DFT results

* (011)-oriented orthorhombic Ru$_7$IrO$_{16}$ surface in Immm, half a plane of RuO$_2$ termination above O, Ru, O, RuO$_2$, O, Ru, O and IrO$_2$: DFT (r2SCAN) E$_{vac}$ − E$_F$ 5.27 eV
* Ag4(SO4)Te in P213: DFT (r2SCAN) atomic volume 16.7 Å3/atom